DFT results

thortveitite-type In2O7Si2, (100) in-plane biaxial strain of +3%, no out-of-plane cell relaxation by PET-OMat-S (machine-learned potential) → E_strained − E_unstrained 21.76 meV per atom, half-trace of the in-plane stress tensor (compression negative) 8.763 GPa